Simulation summary

| Compound | Symmetry | Functional | Remark | Alloy formation enthalpy from the C2/m parent compounds Hf2TaTe6 and Zr2TaTe6 [meV per atom] |
|---|---|---|---|---|
| monoclinic HfTaTe6Zr | Cm | HISS | doubtful: it includes the strain energy of another functional's geometry | -0.311 |